First-principles data

Calculations on the reaction [C2H6N]* + Ru(PhEt)(Et-chd) → [C2H6N]Ru(PhEt)* + Et-chd (Ru(PhEt)(Et-chd) = (1-ethyl-1,4-cyclohexadiene)(ethylbenzene)ruthenium) at a full inhibitor layer of bis(dimethylamino)dimethylsilane (bound by SiMe2(NMe2)2 → SiC4H12N* + C2H6N*; 1.1 per nm²) on bare TiN(100) surface (1.78 nm² cell) with r2SCAN+rVV10 (remark: not checked against measurements; a spectator ligand has slipped on or left its metal) yield a net reaction energy with reactants and products at infinite separation of 0.26 eV.

Calculations on the surface reaction SiHN(C(CH₃)(NCH₃))(CH₃)(ads) → SiN(C(CH₃)(NCH₃))(CH₃)(ads) + H(ads) on Ru(101̄1) with optB88-vdW//rev-vdW-DF2 (remark: not checked against measurements) yield a reaction energy with each species adsorbed separately of -0.45 eV.

With rev-vdW-DF2//r2SCAN+rVV10, we obtain for the reaction [C6H5S]* + Hf(NMe2)4 → NMe2* + [C6H5S]Hf(NMe2)3 (Hf(NMe2)4 = tetrakis(dimethylamido)hafnium) at a full inhibitor layer of benzenethiol (bound by PhSH + OH* → C6H5S* + H2O; 4.2 per nm²), less one molecule per cell, on amorphous HfO₂ with 6.7×10¹⁴ OH/cm² (1.19 nm² cell) (remark: not checked against measurements; one patch of a glass that a learned potential made; the separated products may be too high) a net reaction energy with reactants and products at infinite separation of -0.07 eV.

With rev-vdW-DF2, we obtain for the dissociation of adsorbed CH₃Br into adsorbed CH₃ and Br on Mo(110) (remark: not checked against measurements) a reaction energy with each species adsorbed separately of -2.43 eV.